We ran GW (G0W0 from r²SCAN) on Sr3WN4 (Pmn21) and found that its theoretical bandgap is 3.28 eV. We ran r²SCAN+rVV10 on CsAgPb2Br6 (R3) and found that its mean atoms-in-molecules (AIM) charge on Cs is 0.86 e, its mean atoms-in-molecules (AIM) charge on Ag is 0.55 e, its mean atoms-in-molecules (AIM) charge on Pb is 1.20 e and its mean atoms-in-molecules (AIM) charge on Br is -0.63 e. When Mg2Rh6N (Fm-3m) is calculated with r²SCAN, the ⟨V_Bader⟩(Mg) is 5.1 Å3, the ⟨V_Bader⟩(Rh) is 17.3 Å3 and the ⟨V_Bader⟩(N) is 7.0 Å3. When Ag5Zn3 (P4/mmm) is calculated with r²SCAN, the N(EF) is 0.27 per eV per atom. We ran r²SCAN on MnRh4AuGa2 (P4/mmm) and found that its imaginary dielectric function ε2 (interband only) at 3 eV is 14 and its imaginary dielectric function ε2 (interband only) at 5 eV is 7.4. When Ca3Mn2N4 (C2/m) is calculated with r²SCAN, the ratio of bulk modulus to shear modulus is 1.63, the longitudinal sound velocity is 6.82 km/s, the shear-wave speed cs is 3.96 km/s, the average sound velocity is 4.40 km/s, the Debye temperature TD is 541 K and the minimum lattice thermal conductivity κ_min is 1.4 W/(m·K). We ran r²SCAN on CaMg2MnS4 (I4/mmm) and found that its closest Mn–S contact distance is 2.51 Å, its closest Mg–S contact distance is 2.64 Å and its closest Ca–S contact distance is 2.69 Å. We ran r²SCAN+U on Cs2KPuCl6 (P21/c) and found that its closest Pu–Cl contact distance is 2.72 Å, its closest K–Cl contact distance is 3.05 Å and its closest Cs–Cl contact distance is 3.51 Å.